Calculated properties

r2SCAN gives the (110) surface of TiO2-II (space group Pbcn) (ending in O over Ti) a specific surface energy of 1.2 J m-2. In experiments on TiO2 (rutile, P42/mnm), the mean surface energy is 2.2 J/m² (surface enthalpy).

r2SCAN gives the (001) surface of YAlGe (space group Cmcm) (ending in half a plane of Al over YGe) a specific surface energy of 1.1 J m-2.

r2SCAN gives a (011)-oriented surface of monoclinic UO2(IO3)2 (space group #14) (terminated by I over O) a specific surface energy of 0.3 J m-2.

r²SCAN+U gives a (100)-oriented surface of tetragonal CrMoO4F (space group #129) (terminated by O over CrMoO2F) a specific surface energy of 0.8 J m-2.

r²SCAN+U predicts that a (100)-oriented surface of alpha-Co2SiO4 (terminated by Co over 2 O) has a specific surface energy of 0.9 J m-2.

r2SCAN gives a (01-13)-oriented surface of trigonal Sc2C (space group #164) (terminated by a half-occupied layer of Sc over a half-occupied layer of C, a half-occupied layer of Sc and Sc) a specific surface energy of 1.2 J m-2.

r2SCAN predicts that a (001)-oriented surface of orthorhombic YPtZn (space group #62) (terminated by Zn over Pt) has a specific surface energy of 1.5 J m-2.

r2SCAN gives a (011)-oriented surface of triclinic KPr(SO4)2 (space group #2) (terminated by K over O) a specific surface energy of 0.3 J m-2.